First-principles data

Formula; Space group; System; Theory; Remark; Defect formation energy [eV]
SnGe4SSe4; Cm, No. 8; neutral interstitial O atom (O_i), 30-site supercell, all Δμ = 0 relative to the elemental phases; r2SCAN meta-GGA; doubtful: it relaxed to a cell whose proportions differ from the given one's by over 8%; -0.8
Cs2KZrOF5; I4mm, No. 107; neutral interstitial H atom (H_i), 30-site supercell, all Δμ = 0 relative to the elemental phases; r2SCAN meta-GGA; -; 2.0
ZrIBr2; Amm2, No. 38; neutral Zr on the I site (ZrI), 32-site supercell, all Δμ = 0 relative to the elemental phases; PET-MAD-S 1.6 (machine-learned potential); doubtful: it includes the strain energy of another functional's geometry; 5.2
zirconium titanium niobium nitride ZrTi4NbN6; P2/m, No. 10; neutral Ti vacancy (VTi) (site 1 of 2), 24-site supercell, all Δμ = 0 relative to the elemental phases; vdW-DF-cx; doubtful: it includes the strain energy of another functional's geometry; 3.3
yttrium scandium nitride Y3Sc5N8; Cm, No. 8; neutral Sc vacancy (VSc) (site 1 of 5), 32-site supercell, all Δμ = 0 relative to the elemental phases; HSE06 hybrid DFT; doubtful: it includes the strain energy of another functional's geometry; 11.5
LaB2C; R-3m; neutral B-on-C antisite, 48-atom cell, from the pure elements; r2SCAN+SOC; doubtful: it includes the strain energy of another functional's geometry; 0.9
vanadium boride VB3; R-3m, No. 166; neutral vanadium vacancy (Vac_V), vanadium-rich, 32 atoms/cell; MACE-MPA-0 (machine-learned potential); -; 4.1
strontium lanthanum titanium oxide SrLaTi2O6; Pmn2_1, No. 31; neutral La on the Sr site (LaSr), 40-site supercell, all Δμ = 0 relative to the elemental phases; r2SCAN+SOC; doubtful: it includes the strain energy of another functional's geometry; -0.2
Na4BrI3; Pm-3m, No. 221; neutral Na on the Br site (NaBr), 32-site supercell, all Δμ = 0 relative to the elemental phases; DFT (PBEsol); -; 4.3
InGaAl4As6; P3m1; neutral As vacancy (site 3 of 6), 48-atom cell, from the pure elements; r2SCAN meta-GGA; -; 4.4
Ba2PdCuP2; P-6m2; neutral Ba vacancy, 24-atom cell, from the pure elements; MACE-MPA-0 (machine-learned potential); -; 3.3
Ge10Si3C3; P3m1, No. 156; neutral Si vacancy (VSi) (next to 4 Ge), 48-site supercell, all Δμ = 0 relative to the elemental phases; PET-MAD-S 1.6 (machine-learned potential); doubtful: a label or description may not fit the structure that was computed; 0.8